BaCuPS4 [I-4]
functional: r2SCAN and r2SCAN+rVV10
remark: signs depend on the cell's orientation
electrons' part of the Pockels coefficient (r51): 5.49 pm/V
electrons' part of the Pockels coefficient (r41): 2.84 pm/V
electrons' part of the Pockels coefficient (r13): 4.63 pm/V
electrons' part of the Pockels coefficient (r63): 2.40 pm/V

SrIn(BF4)F2 [P1]
functional: r2SCAN and r2SCAN+rVV10
remark: signs depend on the cell's orientation
electrons' part of the Pockels coefficient (r11): -1.34 pm/V
electrons' part of the Pockels coefficient (r12): 1.07 pm/V
electrons' part of the Pockels coefficient (r61): 1.08 pm/V
electrons' part of the Pockels coefficient (r23): -0.29 pm/V
electrons' part of the Pockels coefficient (r31): -0.35 pm/V
electrons' part of the Pockels coefficient (r13): 0.26 pm/V

LiGeBO4 [I-4]
functional: r²SCAN
remark: signs depend on the cell's orientation
electrons' part of the Pockels coefficient (r51): -0.65 pm/V
electrons' part of the Pockels coefficient (r13): -0.66 pm/V
electrons' part of the Pockels coefficient (r41): 0.62 pm/V
electrons' part of the Pockels coefficient (r63): 0.62 pm/V

KZn4Sb3O12 [R3]
functional: r²SCAN
remark: signs depend on the cell's orientation
electrons' part of the Pockels coefficient (r33): -0.47 pm/V
electrons' part of the Pockels coefficient (r11): -0.26 pm/V
electrons' part of the Pockels coefficient (r13): 0.26 pm/V
electrons' part of the Pockels coefficient (r41): 0.00 pm/V
electrons' part of the Pockels coefficient (r22): 0.09 pm/V
electrons' part of the Pockels coefficient (r51): 0.25 pm/V

Pb15TiO17 [Pmm2]
functional: r2SCAN and r2SCAN+rVV10
remark: signs depend on the cell's orientation
electrons' part of the Pockels coefficient (r51): 0.25 pm/V
electrons' part of the Pockels coefficient (r23): 0.28 pm/V
electrons' part of the Pockels coefficient (r13): 0.22 pm/V
electrons' part of the Pockels coefficient (r42): 0.32 pm/V
electrons' part of the Pockels coefficient (r33): 0.03 pm/V

ordered Mg0.5Zn0.5Te [R3m]
functional: r2SCAN and r2SCAN+rVV10
remark: signs depend on the cell's orientation
electrons' part of the Pockels coefficient (r33): -2.78 pm/V
electrons' part of the Pockels coefficient (r22): 2.60 pm/V
electrons' part of the Pockels coefficient (r13): 1.52 pm/V
electrons' part of the Pockels coefficient (r51): 1.58 pm/V

kesterite Ag2ZnGeS4
functional: r²SCAN
remark: signs depend on the cell's orientation
electrons' part of the Pockels coefficient (r41): -1.98 pm/V
electrons' part of the Pockels coefficient (r63): -1.89 pm/V
electrons' part of the Pockels coefficient (r51): -0.07 pm/V
electrons' part of the Pockels coefficient (r13): -0.07 pm/V

AgBi5S8 [F-43m]
functional: r2SCAN and r2SCAN+rVV10
remark: signs depend on the cell's orientation
electrons' part of the Pockels coefficient (r41): -1.52 pm/V